Simulation summary

Boltzmann equation in PET-MAD, on a structure that the potential relaxed and DFT didn't predicts that ZnGa₂SnN₄ [P4̄2m, No. 111] (temperature: 300, grain: 20) has an average lattice thermal conductivity at 300 K from the Boltzmann transport equation with a machine-learned potential of 74.19 W/(m K), a phonon thermal conductivity in the direction of highest conductivity at 300 K from Boltzmann transport calculations with an ML potential of 74.71 W/(m K), a lattice thermal conductivity along the least conductive direction at 300 K (BTE, machine-learned potential) of 73.15 W/(m K), a ratio of maximum to minimum directional lattice thermal conductivity at 300 K from the Boltzmann transport equation with a machine learning interatomic potential of 1.02, a mean lattice contribution to the thermal conductivity at 300 K with all elements monoisotopic (Boltzmann equation, machine-learnt potential) of 87.38 W/(m K) and an average phonon broadening relative to mode frequency at 300 K from the BTE with a machine-learning force field of 0.29 %.
hybrid DFT (HSE06) gives Tl₈Cd₃Zn₉Te₁₆ [P1, No. 1] a calculated band gap E_g of 1.94 eV.